Simulation summary

| Compound | System | Theory | Remark | Result |
|---|---|---|---|---|
| β-Si3N4(0001) (6.0 NH2/nm², 6.0 NH/nm²) | surface N atom (bonded to 2 Si, and to Hf of the adsorbate; 1.5 Å below the adsorbate-free surface's top heavy atom) beside the adsorbed product of the step Hf-N-H* + SiH2Cl2 → Hf-N-SiH2Cl* + HCl (earlier: HfCl4 binds at N-H and loses Cl as HCl, then NH3 replaces the grafted group's Cl with NH2, releasing HCl (three times)), adsorption density 0.67 nm⁻² | r²SCAN ΔSCF on r²SCAN+rVV10 geometries | its lab check passed, but had no case like this; the product may have lower forms | BE(N 1s) relative to E_vac of the surface prior to adsorption (single-line experimental calibration) 399.66 eV; nitrogen 1s core-electron binding energy shift (ΔCEBE) from the same level in the substrate -0.76 eV; initial-state component of the N 1s binding energy shift with respect to the substrate line -0.65 eV; final-state (screening) contribution to the N 1s binding energy shift from the substrate line -0.11 eV |
| TMS-functionalized α-cristobalite SiO2(101) with 2.4 O-TMS and 2.4 OH per nm² | N atom (in N2O; bonded to N and O) of reacted N2O (turned into CH3N2O (with CH3 from the slab, on Si)), adsorption density 0.61 nm⁻² | PBEsol ΔSCF on r²SCAN+rVV10 geometries | its lab check passed, but had no case like this; one of several forms of this termination; other products may be lower | BE(N 1s) relative to E_vac of the surface prior to adsorption (single-line experimental calibration) 406.75 eV |